Calculated properties

Crystal; Functional; θD from the mean sound velocity [K]; observed
fcc Hf; optB88-vdW; 219.4; Hf (phase not stated): Debye temperature 252 K (mostly from low-temperature calorimetry)